DFT results

According to r2SCAN on HSE06 geometries, a complex of B replacing Si and P replacing Si in β-silicon nitride (charge -1, spin 1/2, about C1 symmetry, nucleus: N with 1 B at 1.60 Å, 1 P at 1.67 Å and 1 Si at 1.76 Å, 1.67 Å from the atom with the most spin) (remark: this charge is never the stable one; in a test radical the isotropic part was over 25% off the all-electron value) has an isotropic ¹⁴N hyperfine coupling a of 63.9 MHz and an axial ¹⁴N hyperfine coupling b (A∥ = a + 2b) of 4.43 MHz.

According to RPBE//rev-vdW-DF2, the reaction Ir(CH2CHCH2)3* + O* → Ir(CH2CHCH2)2(CH2CCH2)* + OH* on the Ir(111) surface (remark: a lower path, on which other bonds change too, may exist) has an activation barrier from the separately adsorbed reactants of 1.25 eV.

According to B2GP-PLYP-D3(BJ)//ωB97X-D3(BJ), the electron-induced loss of a singly charged oxygen cation from gas-phase GaOCl leaving neutral GaCl and 2 free electrons (remark: not checked against measurements) has a thermochemical threshold energy at 0 K of 16.79 eV.

At the DFT (r2SCAN) level, F-doped ZnO (P63mc, 1.39% of O sites substituted, 5.9×10²⁰ cm⁻³) (periodic array of neutral dopants, at the undoped r2SCAN lattice) (remark: not checked against measurements) shows a mean linear lattice strain if the cell were freed of 0.136 %, a lattice strain along c if the cell were freed of 0.176 %, a lattice strain perpendicular to c if the cell were freed of 0.116 %, a linear lattice strain per dopant density of 2.31 Å³ and a calculated change in the band gap from the dopants' lattice strain alone of -0.007 eV.

At the transition-state theory on r2SCAN+rVV10 level, the reaction C2H3O2* + H2 → AcOH + H* at a full inhibitor layer of acetic acid (bound by AcOH + OH* → C2H3O2* + H2O; 3.9 per nm²) on amorphous Ta2O5 with 4.7×10¹⁴ OH/cm² (1.27 nm² cell, gas at 10 Pa) (remark: this method missed its lab check on layers' densities and losses; one patch of a glass that a learned potential made; the loss may only thin the layer; the reference surface relaxed to a lower form; the slab has a lower form) shows a log10 of the net rate per site in s⁻¹, ignoring competing reactions (150 °C) of -16.5, a log10 of the net rate per site in s⁻¹, ignoring competing reactions (250 °C) of -12.0, a log10 of the net rate per site in s⁻¹, ignoring competing reactions (350 °C) of -9.0 and a log10 of the net rate per site in s⁻¹, ignoring competing reactions (450 °C) of -6.8.

At the RPBE//r2SCAN+rVV10 level, the removal of one surface atom as SiH2(g) on Si(111) slab with H surface coverage of 5.2 atoms per square nanometre, built from the bare (2×2) surface with adatoms and rest atoms (1.53 nm² cell) (remark: not checked against measurements; a rebuilt layer, which a real surface needn't reach; an upper bound) shows a removal energy (at the easiest site found, with any ligands taken from the surface) of 4.57 eV.

At the transition-state theory on r2SCAN+rVV10 level, bis(cyclopentadienyl)dihydridomolybdenum adsorbed on a full inhibitor layer of aniline (bound by aniline → C6H6N* + ½ H2; 4.5 per nm²) on clean (100)-oriented TiN surface (1.78 nm² cell) (remark: not checked against measurements; its electronic state is in doubt; with estimated vibrations) shows a Arrhenius activation energy of molecular desorption (250 °C) of 0.43 eV, a log10 of the prefactor of molecular desorption in s⁻¹ (250 °C) of 17.0, a log10 of the rate constant of molecular desorption in s⁻¹ (150 °C) of 11.9 and a log10 of the rate constant of molecular desorption in s⁻¹ (250 °C) of 12.9.

According to PBE0-D3(BJ)//ωB97X-D3(BJ), gas-phase RuBr2(CO) fragmentation yielding RuBr2 and CO (remark: not checked against measurements) has a bond dissociation energy at 0 K of 1.54 eV.

At the DD-RSH-CAM level, Na replacing La in hexagonal lanthanum oxide [P-3m1] (remark: r2SCAN misplaces the host's 4f levels; the host's gap may be too wide) shows a transition level above valence band (0/-2) of 2.17 eV and a transition level below conduction band (0/-2) of 4.11 eV.

At the RPBE//r2SCAN+rVV10 level, the etch step (*Ge)(*Si)(*SiCl)GeCl + HCl(g) → (*Si)(*SiCl)GeCl2 + *GeH (HCl breaking the Ge-Ge back bond) on Si0.5Ge0.5(100)(2×1) with two Cl per dimer (one on each atom) (at the Ge that starts bonded to Cl at 2.16, Si at 2.40, Si at 2.47 and Ge at 2.44 Å, whose 2.44 Å bond breaks, 1.22 nm² cell) (remark: r2SCAN+rVV10 missed its lab check on barriers; a lower path may exist; one random arrangement of the alloy) shows an activation barrier (from the adsorbed state) of 2.34 eV, a transition-state energy (relative to the separated reactants) of 2.41 eV, a reverse barrier of 1.07 eV and an overall barrier (largest rise from any state to a later one) of 2.41 eV.

According to ωB97M-V//ωB97X-D3(BJ), cleavage of the Ga(OH)–O bond in gas-phase GaO(OH) (remark: not checked against measurements) has a bond dissociation energy at 0 K of 3.03 eV.

According to ωB97M-V//r2SCAN+rVV10, NF3 on the bare (111) surface of bixbyite In2O3 (coverage 0.56 per nm², reacted: split into NO (with O from the surface, on O) and 3 × F (on In), 3 F-N bonds opened) (remark: not checked against measurements; other products may be lower) has a reactive adsorption energy from the gas (negative if exothermic) of -6.53 eV.

At the DD-RSH-CAM level, Cu replacing W in 2H-tungsten disulfide [P63/mmc] (remark: this method missed its lab check on levels) shows a zero phonon line (electron capture at charge 0) of 1.08 eV, a relaxation energy (electron capture at charge 0) of 0.05 eV, an emission peak if radiative (electron capture at charge 0) of 1.03 eV and an emission width at 300 K (electron capture at charge 0) of 0.12 eV.

According to DFT (r2SCAN), C on O's site next to C on Si's site in α-quartz SiO2 [P3221] (charge +1, C1 symmetry) has a mean distance from C to 2 O neighbours (for the defect's C with the shorter distance to its nearest O) of 1.281 Å, a bond length C-O (the 3rd shortest at the defect) of 1.346 Å and a net spin moment of 1 μB.

At the ωB97M-V//r2SCAN+rVV10 level, TiCl4 adsorbed on fluorinated rutile GeO2(110), with 5.6 terminal F and 5.6 bridging F per nm² (coverage 0.93 per nm², intact) (remark: not checked against measurements; depends on the slab's thickness) shows an adsorption energy (negative if bound) of -0.42 eV.

According to r2SCAN+rVV10, the reaction Ga(CH3)3(g) → Ga(CH3)2* + CH3* (dissociative adsorption; Ga(CH3)2 goes to the As atom and CH3 to the In atom) at two bonded surface atoms (bare In and bare As) on clean InAs (110) (1.57 nm² cell) (remark: this method missed its lab check on barriers) has an activation barrier (from the adsorbed state) of 0.41 eV, a transition-state energy (relative to the separated reactants) of -0.65 eV, a reverse barrier of 0.50 eV and an overall barrier (largest rise from any state to a later one) of 0.41 eV.

According to LC-ωPBE-D3(BJ)/SMD//B3LYP-D4, the aqueous cleavage of the Sn-O bond of Sn(OH)3-OGa(OH)2(H2O) (a cluster model of an oxide of In, Ga, Zn or Sn, such as IGZO or ITO) by HF with H3O⁺ (3 further explicit waters, etchant at 1 mol/L, its parts already together, a path on which the metal first binds the new group) (remark: this method missed its lab check; the change with temperature is unreliable; the metal has fewer neighbors than in many solids, so may react far more easily than its film; the metal may hold too few waters; ωB97M-V's barriers on metals are below measured ones; forms with a further bridge, which can be much lower, were left out) has a log10 of the Eyring rate per bond in s⁻¹ (80 °C, 1 mol/L of preassociated etchant) of 4.5.

At the rev-vdW-DF2//r2SCAN+rVV10 level, the reaction O-H* + Ti(NMe2)4 → O-Ti(NMe2)3* + HNMe2 (Ti(NMe2)4 = tetrakis(dimethylamido)titanium) on amorphous TiO2 with 4.1 OH per nm² (1.46 nm² cell) (remark: not checked against measurements; one patch of a glass that a learned potential made) shows a reaction energy (from the separated reactants to the adsorbed products) of -2.16 eV, a reaction energy (from the separated reactants to the separated products) of -1.64 eV and a desorption energy of the gaseous product of 0.52 eV.

According to HSE06 on r2SCAN geometries, an O atom (bonded to 1 In, 1 Ga and 2 Zn; 3.60 Å from the defect) at an O vacancy (charge +2; the missing O was bonded to 1 Ga and 3 Zn; nearest metals Zn at 2.1 Å, Zn at 2.1 Å, Ga at 2.1 Å, Zn at 2.3 Å and Ga at 3.1 Å) in amorphous InGaZnO4 (remark: such values missed their lab check; a learned potential made the glass) has a quadrupole coupling C_Q of ¹⁷O of 3.08 MHz.

At the LAK + defect scattering theory level, Cl replacing Lu in Al2Lu [Fd-3m] (remark: not checked against measurements) shows a residual resistivity in the dilute limit of 32.8 μΩ cm per at.%.

At the ωB97M-V//ωB97X-D3(BJ) level, the gas-phase dissociative ionization e⁻ + SiMeBr3 → SiMeBr2⁺ + Br + 2 e⁻ (remark: not checked against measurements) shows a thermochemical threshold energy at 0 K of 11.00 eV.

According to RPBE//rev-vdW-DF2, the surface reaction SiHOC(CH3)(CHC(CH3)(O))(ads) → acac(ads) + SiH(ads) on CsCl-type RuSi(110) with Ru/Si termination (acac: acetylacetonate) (remark: not checked against measurements) has a reaction energy (each species adsorbed separately) of 0.42 eV.

According to DFT (r2SCAN), a Zn atom (neighbours O at 1.93, 1.99 and 2.17 Å; H at 1.60 Å; nearest metal Ga at 2.82 Å; 1.6 Å from the defect) at an O vacancy holding one H (charge -1; as H on metal; the missing O was bonded to 2 In, 1 Ga and 1 Zn; nearest metals Zn at 1.9 Å, In at 2.0 Å, In at 2.5 Å, Ga at 2.6 Å and Zn at 3.2 Å) in a-In–Ga–Zn–O with cation ratio In:Ga:Zn = 2:1:2 (remark: not checked against measurements; a learned potential made the glass; metals trap two of the electrons, and in HSE06 such forms are almost never as stable as charge +1; without the cell's charged background, about 0.2 eV higher per unit of positive charge; with the core hole its sign may differ) has an initial-state Zn 1s binding-energy shift (relative to its element's mean in the defect-free film) of 0.96 eV and an initial-state Zn 1s binding-energy shift (relative to the same atom without the defect) of 0.56 eV.

According to r2SCAN+rVV10, the reaction Hf(NMe2)4 → Hf(NMe2)3* + NMe2* (Hf(NMe2)4 = tetrakis(dimethylamido)hafnium) on bare Mo(110) (1.12 nm² cell) has a Bader charge of the reacting Hf atom at the transition state of 2.02 e and a Bader charge of the reacting N atom at the transition state of -1.18 e.

At the RPBE level, tungsten aluminum boride MAB phase (remark: not checked against measurements) shows a Fermi surface area summed over both spins of 13.5 Å⁻², a mean Fermi velocity of 5.38 ×10⁵ m/s and a density of states at the Fermi level of 0.201 states/(eV atom).

At the PBE0-D3(BJ)/SMD//B3LYP-D4 level, the aqueous cleavage of the Si-O bond of Si(OH)F2-OSiH3 (a cluster model of SiO2) by water (helped by HF) (3 further explicit waters, etchant at 1 mol/L, associative path) (remark: this method missed its lab check; the change with temperature is unreliable) shows a log10 of the Eyring rate per bond in s⁻¹ (80 °C, 1 mol/L of etchant) of 3.3.

At the r2SCAN+rVV10 on rev-vdW-DF2 geometries level, an ordered monolayer of the thiol C11H22S (R-SH → RS* + H*, R = undec-10-enyl, H* on a surface anion) on bare monoclinic HfO2(-111) (2.29 molecules per nm², 1 per cell) (remark: not checked against measurements) shows a reaction energy per molecule (from the uncoated surface and the gas, negative if favourable) of -2.66 eV.

According to rev-vdW-DF2, the reaction CH3CH* → CH3* + CH* on Al/Ir-terminated IrAl(110) (remark: not checked against measurements) has a reaction energy (each species adsorbed separately) of 0.35 eV.

According to one-shot HSE06 on r2SCAN+rVV10 orbitals and geometries, a free-standing (100) slab of tetragonal (P42/nmc) ZrO2 with 8 cation layers (indexed on a 3.6 × 3.6 × 5.2 Å cell, with 5 H2O taken up on each face per 37 Å² cell) (remark: this method missed its lab check; some molecules are loosely bound and turn easily; sensitive to the arrangement of H; the k-mesh can miss a band edge) has an ionisation energy (from the bulk band edge, mean of both faces) of 6.80 eV.

At the RPBE level, the self-adatom on the (331) surface of face-centered cubic aluminum (ideal cut) (remark: not checked against measurements) shows a formation energy (against the bulk) of 0.21 eV.

At the r2SCAN-D4//ωB97X-D3(BJ) level, the gas-phase dissociative ionization e⁻ + Si(OMe)3(O2CH) → Si(OMe)2(O2CH) + OCH3⁺ (rearranged) + 2 e⁻ (remark: not checked against measurements) shows a thermochemical threshold energy at 0 K of 12.13 eV.

At the PBEsol on r2SCAN+rVV10 geometries level, Li replacing Al at the 180° (10-10) DW in wurtzite-phase AlN (the zigzag inversion boundary IDB*, charge -2, one defect per 93 Å² of wall, wall moving held flat) (remark: not checked against measurements) shows a barrier for the same area of wall without the defect of 2.868 eV.